DFT results

compound, system, functional, remark, result
gaseous WSCl4, name: tetrachlorosulfidotungsten, ωB97M-V//ωB97X-D3(BJ), -, energy change of the cation on relaxation from the neutral geometry -0.84 eV; E(anion//anion) − E(anion//neutral) -0.21 eV
gaseous CF3I, name: trifluoroiodomethane, ωB97M-V//ωB97X-D3(BJ), -, energy change of the cation on relaxation from the neutral geometry -0.28 eV
gaseous LaBr2(NH2), name: amidodibromolanthanum, ωB97M-V//ωB97X-D3(BJ), -, energy change of the cation on relaxation from the neutral geometry -0.97 eV; E(anion//anion) − E(anion//neutral) -0.08 eV
gaseous MgMe2, name: dimethylmagnesium, ωB97M-V//ωB97X-D3(BJ), -, energy change of the cation on relaxation from the neutral geometry -0.37 eV
gaseous ScCl3(OH2), name: aquatrichloroscandium, ωB97M-V//ωB97X-D3(BJ), -, energy change of the cation on relaxation from the neutral geometry -0.92 eV; E(anion//anion) − E(anion//neutral) -0.67 eV
gaseous GaMeEt, name: ethyl(methyl)gallium, ωB97M-V//ωB97X-D3(BJ), -, energy change of the cation on relaxation from the neutral geometry -1.11 eV; E(anion//anion) − E(anion//neutral) -0.35 eV
gaseous GaMe2Ph, name: dimethyl(phenyl)gallium, ωB97M-V//ωB97X-D3(BJ), -, energy change of the cation on relaxation from the neutral geometry -0.45 eV
gaseous TiClBr, name: bromochlorotitanium, ωB97M-V//ωB97X-D3(BJ), -, energy change of the cation on relaxation from the neutral geometry -0.33 eV
gaseous GaMe(NMe3), name: methyl(trimethylamine)gallium, ωB97M-V//ωB97X-D3(BJ), -, energy change of the cation on relaxation from the neutral geometry -0.54 eV
gaseous Ti(NHMe)(OMe)3, name: trimethoxo(methylamido)titanium, ωB97M-V//ωB97X-D3(BJ), -, energy change of the cation on relaxation from the neutral geometry -0.98 eV
gaseous InEt2(hmds), name: (bis(trimethylsilyl)amido)diethylindium (INCA-1), ωB97M-V//ωB97X-D3(BJ), -, energy change of the cation on relaxation from the neutral geometry -0.54 eV
gaseous InBr3, name: indium tribromide, ωB97M-V//ωB97X-D3(BJ), -, energy change of the cation on relaxation from the neutral geometry -0.76 eV; E(anion//anion) − E(anion//neutral) -1.21 eV
gaseous ReOCl2, name: dichlorooxorhenium, ωB97M-V//ωB97X-D3(BJ), a ground state's spin is unsure, energy change of the cation on relaxation from the neutral geometry -0.05 eV
gaseous BH2(OEt), name: ethoxyborane, ωB97M-V//ωB97X-D3(BJ), -, energy change of the cation on relaxation from the neutral geometry -0.85 eV
gaseous ZrCl2Br2, name: dibromodichlorozirconium, ωB97M-V//ωB97X-D3(BJ), -, energy change of the cation on relaxation from the neutral geometry -0.66 eV; E(anion//anion) − E(anion//neutral) -0.50 eV
gaseous BMe, name: methylboron, ωB97M-V//ωB97X-D3(BJ), -, energy change of the cation on relaxation from the neutral geometry -0.06 eV
gaseous ZnHEt, name: ethylhydridozinc, ωB97M-V//ωB97X-D3(BJ), -, energy change of the cation on relaxation from the neutral geometry -0.55 eV
gaseous CS2, name: carbon disulfide, ωB97M-V//ωB97X-D3(BJ), -, energy change of the cation on relaxation from the neutral geometry 0.00 eV
gaseous InH2(SiMe3), name: dihydrido(trimethylsilyl)indium, ωB97M-V//ωB97X-D3(BJ), -, ΔE for relaxation of the cation from the neutral geometry to a weakly bound fragment complex -1.92 eV; E(anion//anion) − E(anion//neutral) -0.21 eV
gaseous SiCpF, name: (cyclopentadienyl)fluorosilicon, ωB97M-V//ωB97X-D3(BJ), -, energy change of the cation on relaxation from the neutral geometry -0.83 eV
gaseous RuF(CO)4, name: tetracarbonylfluororuthenium, ωB97M-V//ωB97X-D3(BJ), -, energy change of the cation on relaxation from the neutral geometry -0.47 eV; E(anion//anion) − E(anion//neutral) -0.61 eV
gaseous SnH2(thf), name: dihydrido(tetrahydrofuran)tin, ωB97M-V//ωB97X-D3(BJ), -, ΔE for relaxation of the cation from the neutral geometry to a weakly bound fragment complex -1.00 eV
gaseous Al(NEt2)3, name: tris(diethylamido)aluminium, ωB97M-V//ωB97X-D3(BJ), -, energy change of the cation on relaxation from the neutral geometry -0.50 eV
gaseous Sc(MeCp)3, name: tris(methylcyclopentadienyl)scandium, ωB97M-V//ωB97X-D3(BJ), -, energy change of the cation on relaxation from the neutral geometry -0.16 eV; E(anion//anion) − E(anion//neutral) -0.19 eV